Task: estimate the optB86b-vdW result for a 4-layer stack of BN in Ab Ba Ab Ba stacking (sites lettered from the bottom, anions in capitals) (remark: not checked against measurements).
Answer: lattice constant (fixed at the lone layer's) 2.510 Å, interlayer binding energy (per interface) 25.18 meV/Å², electrostatic potential step (vacuum above minus below) 0.0 mV and out-of-plane 2D polarization (positive upward) 0.000 pC/m

Task: estimate the DFT-LDA result for a 5-layer stack of WSe2 in AbA CaC BcB CbC BaB stacking (sites lettered from the bottom, anions in capitals) (remark: not checked against measurements).
Answer: lattice constant (fixed at the lone layer's) 3.252 Å, electrostatic potential step (vacuum above minus below) 65.5 mV and out-of-plane 2D polarization (positive upward) 0.580 pC/m

Task: estimate the r2SCAN+rVV10 result for R-type 2L-WS2 in a sliding-induced stacking transition from AbA BcB to AbA CaC (at -4% biaxial strain, sites lettered from the bottom, anions in capitals) (remark: not checked against measurements).
Answer: lattice constant (fixed at the lone layer's with this strain) 3.046 Å, change in the electrostatic potential step (vacuum above minus below) 80.6 mV, switchable 2D polarization (half the magnitude of the change in the vertical dipole per area) 0.357 pC/m, interlayer binding energy 22.85 meV/Å², sliding barrier 11.64 meV per unit cell and sliding barrier per area 1.448 meV/Å²

Task: estimate the rev-vdW-DF2 result for monolayer MoS2 sandwiched between two WS2 monolayers with the bottom-to-top stacking sequence AbA CaC AcA (sites lettered from the bottom, anions in capitals, strained to a common lattice) (remark: not checked against measurements).
Answer: lattice constant 3.168 Å, interlayer binding energy (per interface) 22.66 meV/Å², electrostatic potential step (vacuum above minus below) 61.0 mV and out-of-plane 2D polarization (positive upward) 0.540 pC/m